{"compound": "tetragonal SnGe", "space_group": "I-4m2", "method": "LDA", "volume [Å^3/atom]": 22.1}
{"compound": "CsCl-type CuZr", "system": "-3% equibiaxial strain in (111)", "method": "SevenNet-0 (machine-learned potential)", "volume [Å^3/atom]": 17.1}